Task: estimate the r2SCAN result for WCu₂O₄ in Fd3̄m (remark: doubtful: it includes the strain energy of another functional's geometry).
Answer: energy of formation -1.35 eV per atom

Task: estimate the MACE-MPA-0+D3(BJ) (machine-learned potential) result for Zn₃Cd₃SSe₅ in P3m1.
Answer: energy of formation -0.64 eV per atom

Task: estimate the PBE result for AgHg2GaO4 in P2/m (remark: doubtful: it includes the strain energy of another functional's geometry).
Answer: energy of formation -0.61 eV per atom

Task: estimate the rev-vdW-DF2 result for ordered W₀.₂₅Mo₀.₇₅S₂ in P6̄m2.
Answer: energy of formation -1.02 eV per atom

Q: What does r2SCAN give for Bi₂Y in Cmcm?
A: The energy of formation is -0.63 eV per atom.

Task: estimate the PBE result for In2Ga3AlAs6 in P3m1.
Answer: energy of formation -0.31 eV per atom

Task: estimate the PBE result for Ge₅C₃ in Amm2.
Answer: energy of formation 0.87 eV per atom

Task: estimate the r2SCAN result for MoWGeSi₃ in Amm2.
Answer: energy of formation -0.26 eV per atom